Compound	Symmetry	System	Method	Remark	Density of electronic states g(E) within roughly 0.4 eV on either side of the Fermi level [states/eV per atom]
tetragonal C1 Hf2 N2 Ti1	I4mm, tetragonal	Ti-site Sn, 1 in 5	PW91	-	0.289
rhombohedral Ge4 Si3 Sn1	R3m, rhombohedral	neutral Sn monovacancy, 32-atom cell	revPBE	doubtful	0.201
tetragonal Co1 Ni1 Si4	P4/mmm, tetragonal	under -1% of biaxial strain in the (001) plane	DFT-PBEsol	-	0.183
ZrTiN2	R-3m	neutral N vacancy, 28-atom cell	DFT (LDA)	-	0.384
rhombohedral Co3 In2 S2	R-3m, rhombohedral	-	DFT-PBEsol	doubtful	0.708
tetragonal Hf1 N2 Ti1	P4/mmm, tetragonal	Ti-site Sc, 1 in 8	DFT-PBEsol	-	0.366
monoclinic Nb1 S8 Ta3	C2/m, monoclinic	-	rev-vdW-DF2	-	0.464
α-Zr	P63/mmc, hexagonal	neutral interstitial Zr, 36-atom cell	DFT-PBE	-	1.071
Pt4S2Se3Te3	P3m1	P substituting for Te (site 2 of 3), 1 in 9	PBE+D3(BJ)	-	0.298
AlGa3N2P2	P3m1	under +2.4% of biaxial strain in the (0001) plane	r2SCAN+D4	-	0.049
ε-Ti2N	-	neutral H in an interstitial position, 24-atom cell	DFT-r2SCAN	-	0.443
LaMn2Ge	R-3m	-	DFT-r2SCAN	-	0.747